Simulation summary

tetragonal (P42/nmc) Hf0.5Zr0.5O2 with Ga on 6.25% of the cation sites and F on 3.12% of the anion sites, stress-free, one quasi-random Hf15Zr15Ga2O62F2 cell
functional: r2SCAN+rVV10
remark: not checked against measurements; the tetragonal cell is distorted, and is tetragonal only on average; the cell is held, and may deform if free
⟨ε∞⟩: 4.79

tetragonal (P42/nmc) HfO2 with La on 6.25% of the cation sites, Si on 3.12% of the cation sites and compensating vacancies on 1.56% of the O sites, stress-free, one quasi-random Hf29La2SiO63 cell
functional: r2SCAN+rVV10
remark: not checked against measurements; the tetragonal cell is distorted, and is tetragonal only on average; the cell is held, and may deform if free
⟨ε∞⟩: 4.66

tetragonal (P42/nmc) phase of Hf0.5Zr0.5O2 doped with La on 6.25% of cation sites, with 1.56% of the O sites vacant for charge compensation, epitaxially strained to the (111) plane of the polar phase at -3% biaxial strain, in its own lowest-energy orientation, single Hf15Zr15La2O63 SQS
functional: PBEsol
remark: not checked against measurements; the tetragonal cell is distorted, and is tetragonal only on average
⟨ε∞⟩: 5.11

(Al, W)-codoped t-Hf0.5Zr0.5O2 (P42/nmc) with dopants on 6.25% and 3.12% of cation sites, respectively, fully relaxed, single Zr15Hf14Al2WO64 SQS
functional: r2SCAN+rVV10
remark: not checked against measurements; the tetragonal cell is distorted, and is tetragonal only on average; the cell is held, and may deform if free
⟨ε∞⟩: 4.84

tetragonal (P42/nmc) ZrO2 with Si on 6.25% of the cation sites, clamped to the polar phase's (001) plane at 0% biaxial strain, in its own lowest orientation, one quasi-random Zr30Si2O64 cell
functional: LDA
remark: not checked against measurements; the tetragonal cell is distorted, and is tetragonal only on average
⟨ε∞⟩: 5.36

tetragonal (P42/nmc) phase of ZrO2 doped with Ba on 3.12% of cation sites, with 1.56% of the O sites vacant for charge compensation, epitaxially strained to the (111) plane of the polar phase at +1% biaxial strain, in its own lowest-energy orientation, single Zr31BaO63 SQS
functional: PBEsol
remark: not checked against measurements; the tetragonal cell is distorted, and is tetragonal only on average
⟨ε∞⟩: 5.50

polar orthorhombic (Pca21) ZrO2 with N on 3.12% of the anion sites and F on 3.12% of the anion sites, unstrained Zr32O60N2F2 supercell
functional: LDA
remark: not checked against measurements
⟨ε∞⟩: 5.53

polar orthorhombic (Pca21) Hf0.5Zr0.5O2 with Sc on 12.5% of the cation sites and Ta on 12.5% of the cation sites, fully relaxed, single Hf12Zr12Sc4Ta4O64 SQS
functional: HSE06
remark: not checked against measurements
⟨ε∞⟩: 4.61

(Y, Mo)-codoped t-ZrO2 (P42/nmc) with dopants on 12.5% and 6.25% of cation sites, respectively, fully relaxed, single Zr26Y4Mo2O64 SQS
functional: HSE06
remark: not checked against measurements; the tetragonal cell is distorted, and is tetragonal only on average
⟨ε∞⟩: 4.68

HfO2 in the tetragonal P42/nmc phase, coherent with the (101) plane of the polar phase at -2% biaxial strain, in its own most stable orientation
functional: r2SCAN
remark: not checked against measurements
⟨ε∞⟩: 4.73

monoclinic ZrO2 (P21/c) alloyed with In and Ta at 12.5% and 12.5% of the metal sites, respectively, fully relaxed, single Zr24In4Ta4O64 SQS
functional: PBEsol
remark: not checked against measurements
⟨ε∞⟩: 5.35

tetragonal (P42/nmc) phase of HfO2 doped with La on 6.25% of cation sites, with 1.56% of the O sites vacant for charge compensation, fully relaxed, single Hf30La2O63 SQS
functional: LDA
remark: not checked against measurements; the tetragonal cell is distorted, and is tetragonal only on average
⟨ε∞⟩: 5.16

Sm-doped monoclinic HfO2 (P21/c) with Sm on 6.25% of cation sites and charge-compensating vacancies on 1.56% of O sites, fully relaxed, single Hf30Sm2O63 SQS
functional: HSE06
remark: not checked against measurements
⟨ε∞⟩: 4.21

Pca2₁ Hf0.5Zr0.5O2 with 18.8% Er on cation sites, compensated by vacancies on 4.69% of O sites, fully relaxed, single Hf13Zr13Er6O61 SQS
functional: PBEsol
remark: not checked against measurements; a more distorted form of the stress-free polar phase is lower
⟨ε∞⟩: 5.08

tetragonal (P42/nmc) HfO2 with La on 3.12% of the cation sites, Al on 3.12% of the cation sites and compensating vacancies on 1.56% of the O sites, stress-free, one quasi-random Hf30LaAlO63 cell
functional: r2SCAN
remark: not checked against measurements; the tetragonal cell is distorted, and is tetragonal only on average
⟨ε∞⟩: 4.69

Y-doped t-HfO2 (P42/nmc) with 6.25% cation substitution, 1.56% charge-compensating and 3.12% uncompensated O vacancies per O site, fully relaxed, single Hf30Y2O61 SQS
functional: r2SCAN+rVV10
remark: not checked against measurements; the cell is held, and may deform if free
⟨ε∞⟩: 5.02